At the transition-state theory on HSE06-D3(BJ)//r2SCAN+rVV10 level, the reaction O-[C5H13O2Si]* + HfCl4 → O-HfCl3* + [C5H13O2Si]Cl at a full inhibitor layer of trimethoxy(propyl)silane (bound by Si(nPr)(OMe)3 + H* → SiC5H13O2* + CH4O; 2.8 per nm²), less one molecule per cell, on amorphous SiO2 with 4.1 OH per nm² (1.45 nm² cell, gas at 10 Pa) (remark: not checked against measurements; an unconfirmed saddle; one patch of a glass that a learned potential made; the slab has a lower form; with estimated vibrations) shows a log k (base 10, k in s⁻¹) for the surface reaction from the adsorbed state at 250 °C of -8.9.

At the transition-state theory on rev-vdW-DF2//r2SCAN+rVV10 level, the reaction N-[C6H12BO2]* + MoCl5 → N-MoCl4* + [C6H12BO2]Cl at a full inhibitor layer of pinacolborane (bound by HBpin + H* → BC6H12O2* + H2; 1.7 per nm²) on a-Si3N4 slab terminated by NH2 (4.3 nm⁻²) and NH (4.3 nm⁻²) (in-plane cell area 1.16 nm², pressure of the gas 10 Pa) (remark: not checked against measurements; its edge-sharing tetrahedra may be unusually reactive; one patch of a glass that a learned potential made; the slab has a lower form; with estimated vibrations) shows a log k (base 10, k in s⁻¹) for the surface reaction from the adsorbed state at 400 °C of -4.1.

At the transition-state theory on ωB97M-V//r2SCAN+rVV10 level, the reaction [C4H7O2]* + HfCp(NMe2)3 → NMe2* + [C4H7O2]Hf(C5H5)(NMe2)2* (HfCp(NMe2)3 = (cyclopentadienyl)tris(dimethylamido)hafnium) at a full inhibitor layer of butanoic acid (bound by nPrCOOH + OH* → C4H7O2* + H2O; 5.0 per nm²), less one molecule per cell, on amorphous HfO2 with 6.7 OH/nm² (in-plane cell area 1.19 nm², pressure of the gas 10 Pa) (remark: not checked against measurements; from a constrained structure, not a true saddle; one patch of a glass that a learned potential made; with estimated vibrations) shows a log k (base 10, k in s⁻¹) for the surface reaction from the adsorbed state at 250 °C of -28.4.

According to transition-state theory on optB88-vdW//r2SCAN+rVV10, the reaction Si(nPr)(OMe)3 → Si(nPr)(OMe)2* + OMe* (Si(nPr)(OMe)3 = trimethoxy(propyl)silane) on Cu2O(100) with 5.6 bridging OH per nm² (a model of copper's native oxide) (1.43 nm² cell, gas at 10 Pa) (remark: r2SCAN+rVV10 missed its lab check on sticking probabilities; a lower path may exist; with estimated vibrations) has a log k (base 10, k in s⁻¹) for the surface reaction from the adsorbed state at 250 °C of -0.7.

According to transition-state theory on optB88-vdW//r2SCAN+rVV10, the reaction [C6H6N]* + TiCl4 → Cl* + [C6H6N]TiCl3 at a full inhibitor layer of aniline (bound by aniline + OH* → C6H6N* + H2O; 2.7 per nm²), less one molecule per cell, on amorphous TiO2 with 4.1 OH per nm² (1.46 nm² cell, gas at 10 Pa) (remark: not checked against measurements; from a constrained structure, not a true saddle; one patch of a glass that a learned potential made; the products lie above the transition state; with estimated vibrations) has a log k (base 10, k in s⁻¹) for the surface reaction from the adsorbed state at 250 °C of 2.1.

At the transition-state theory on rev-vdW-DF2//r2SCAN+rVV10 level, the reaction Ru(EtCp)2 → Ru(EtCp)* + EtCp* (Ru(EtCp)2 = bis(ethylcyclopentadienyl)ruthenium) at a full inhibitor layer of butylphosphonic acid (bound by BuPO3H2 → PC4H10O3* + ½ H2; 5.4 per nm²) on bare W(110) (1.48 nm² cell, gas at 10 Pa) (remark: not checked against measurements; a surface atom is drawn up, over an unknown barrier; from a constrained structure, not a true saddle; its electronic state is in doubt; with estimated vibrations) shows a log k (base 10, k in s⁻¹) for the surface reaction from the adsorbed state at 250 °C of -77.1.

At the transition-state theory on rev-vdW-DF2//r2SCAN+rVV10 level, the reaction [CH3O3S]* + MoCl5 → Cl* + [CH3O3S]MoCl4 at a full inhibitor layer of methanesulfonic acid (bound by MeSO3H + OH* → CH3SO3* + H2O; 3.6 per nm²), less one molecule per cell, on amorphous Al2O3 with 7.2 OH/nm² (in-plane cell area 1.11 nm², pressure of the gas 10 Pa) (remark: not checked against measurements; from a constrained structure, not a true saddle; one patch of a glass that a learned potential made; the slab has a lower form; with estimated vibrations) shows a log k (base 10, k in s⁻¹) for the surface reaction from the adsorbed state at 400 °C of 6.1.

At the transition-state theory on rev-vdW-DF2//r2SCAN+rVV10 level, the reaction [C4H4N]* + MoCl5 → Cl* + [C4H4N]MoCl4* at a full inhibitor layer of pyrrole (bound by pyrrole → C4H4N* + ½ H2; 4.6 per nm²) on bare Mo(110) slab (in-plane cell area 1.54 nm², pressure of the gas 10 Pa) (remark: not checked against measurements; an unconfirmed saddle; each molecule is taken to wait as the bound ion; the adsorbed precursor is ionized, so this holds only at about one per cell; with estimated vibrations) shows a log k (base 10, k in s⁻¹) for the surface reaction from the adsorbed state at 400 °C of 0.6.

At the transition-state theory on HSE06-D3(BJ)//r2SCAN+rVV10 level, the reaction butanal → C4H7O* + H* (as an enolate) on Mo native oxide, modeled as a-MoO3 with 4.1 OH/nm² (in-plane cell area 1.46 nm², pressure of the gas 10 Pa) (remark: r2SCAN+rVV10 missed its lab check on sticking probabilities; one patch of a glass that a learned potential made; with estimated vibrations) shows a log k (base 10, k in s⁻¹) for the surface reaction from the adsorbed state at 250 °C of -1.0.

According to transition-state theory on rev-vdW-DF2//r2SCAN+rVV10, the reaction Mo(NtBu)2(NMe2)2 → Mo(NtBu)2(NMe2)* + NMe2* (Mo(NtBu)2(NMe2)2 = bis(tert-butylimido)bis(dimethylamido)molybdenum) at a full inhibitor layer of butanal (bound by butanal → C4H7O* + ½ H2; 5.6 per nm²), less one molecule per cell, on bare TiN(100) (1.78 nm² cell, gas at 10 Pa) (remark: not checked against measurements; an unconfirmed saddle; with estimated vibrations) has a log k (base 10, k in s⁻¹) for the surface reaction from the adsorbed state at 250 °C of -14.8.

At the transition-state theory on ωB97M-V//r2SCAN+rVV10 level, the reaction PCl3 → PCl2* + Cl* (opening one of the surface's Si-Ge bonds) on Si0.5Ge0.5(100)-(2×1):H (1 H per dimer atom) (in-plane cell area 1.22 nm², pressure of the gas 10 Pa) (remark: r2SCAN+rVV10 missed its lab check on sticking probabilities; a lower path may exist; one random arrangement of the alloy; with estimated vibrations) shows a log k (base 10, k in s⁻¹) for the surface reaction from the adsorbed state at 250 °C of -4.0.

At the transition-state theory on rev-vdW-DF2//r2SCAN+rVV10 level, the reaction [C6H5N]H* + Ru(EtCp)2 → [C6H5N]Ru(EtCp)* + EtCpH (Ru(EtCp)2 = bis(ethylcyclopentadienyl)ruthenium) at a full inhibitor layer of aniline (bound by aniline + OH* → C6H6N* + H2O; 3.6 per nm²) on wurtzite CoO(0001) with 5.7 bridging OH per nm² (a model of cobalt's native oxide) (1.40 nm² cell, gas at 10 Pa) (remark: not checked against measurements; from a constrained structure, not a true saddle; this method nearly closes the oxide's gap; with estimated vibrations) shows a log k (base 10, k in s⁻¹) for the surface reaction from the adsorbed state at 250 °C of -37.7.